Calculations on an In atom (bonded to 6 O at 2.06 to 2.34 Å) in amorphous InGaZnO4 (quenched structure 4, no defects) with LAK on r²SCAN geometries (remark: such values missed their lab check, which had only other elements; a learned potential made the glass) yield a C_Q(¹¹⁵In) of -261 MHz.